First-principles data

Formula	Symmetry	Case	Method	Remark	Result
TaWMo$_{2}$C$_{4}$	#156	-	PBEsol	-	E$_{form}$ -0.2 eV per atom
Ag$_{2}$CuAl$_{2}$	#160	palladium replacing copper, sublattice concentration 1/7	PBEsol	-	substitution energy -1.1 eV
TaPd3	P21/m	-	EAM (force field)	without LO-TO splitting	ω$_{max}$(Γ) 207 1/cm
Ti$_{3}$Rh$_{2}$Pt$_{2}$	#12	aluminum replacing platinum, sublattice concentration 1/8	HSE06	-	density of electronic states g(E) within roughly 0.4 eV on either side of the Fermi level 0.447 states/eV per atom
CaLa$_{4}$N$_{4}$ (101) surface	#87	8.9 Å thick film	v2-sregTM	-	calculated band gap 0.0 eV
MgZn3Se3Te	R3m	-	rMS-RPBEl	-	electron effective mass 0.14 m_e
Sr2CdO3	P-3m1	(10-10) surface, 6.1 Å film	r2SCAN	doubtful: the cells may differ in a second way, such as a distortion that only some of them made, so their differences needn't come from the stated change	VBM depth below vacuum 4.6 eV
TaPtZn2	P4mm	-	r2SCAN	-	E$_{form}$ -0.4 eV per atom
Ti$_{5}$Ru$_{6}$Sb (001) surface	#71	13.0 Å thick film	r2SCAN	-	work function φ 4.7 eV
double perovskite Ca$_{2}$CrSbO$_{6}$ (010) surface	-	11.0 Å thick film	HSE06	-	maximum local spin moment 2.533 Bohr magnetons
MgSc$_{2}$SnO$_{6}$	-	(10$\bar{1}$0)-oriented film, approximately 9 Å thick, indexed in the unit cell of the ordered structure	HSE06	-	calculated band gap 2.5 eV
GdNi$_{4}$Ge	#65	-	HSE06	-	average volume per atom 14 A^3/atom
Mg$_{12}$RhIn$_{3}$	#123	aluminum replacing indium (site 2 of 2), 8.33% Al substitution	r2SCAN	-	cell length a 4.380 Å; unit cell dimension c 17.40 Å; average bond length at the dopant site (12 nearest neighbors) 3.100 Å; relative change in volume per atom -0.402 %
YRhGa	#62	neutral vacant rhodium site, 24-atom supercell	r2SCAN	-	density of electronic states g(E) within roughly 0.4 eV on either side of the Fermi level 0.544 states/eV per atom
LiAgCl$_{2}$	#122	-	r2SCAN	-	cell length a 5.793 Å; unit cell dimension c 11.07 Å
ordered BaGa$_{0.5}$Al$_{0.5}$	#160	-	rev-vdW-DF2	-	density of electronic states g(E) within roughly 0.4 eV on either side of the Fermi level 0.845 states/eV per atom